DFT results

At the r2SCAN+rVV10 level, C4H10Cl2N2NiO2 in P21/c, No. 14 shows a chlorine electric field gradient (V_zz) of 6.70 ×10²¹ V/m², an EFG asymmetry parameter η at the Cl site of 0.19, an unsigned quadrupole coupling constant (QCC) of Cl of 13.2 MHz and a highest Cl NQR frequency of 6.66 MHz.
At the r2SCAN level, RbLaNb2O7 in Imma shows a rubidium electric field gradient (V_zz) of 4.99 ×10²¹ V/m², an EFG asymmetry parameter η at the Rb site of 0.93, an unsigned quadrupole coupling constant (QCC) of Rb of 16.1 MHz, a highest Rb NQR frequency of 9.15 MHz, a lanthanum electric field gradient (V_zz) of -10.2 ×10²¹ V/m² and an EFG asymmetry parameter η at the La site of 0.83.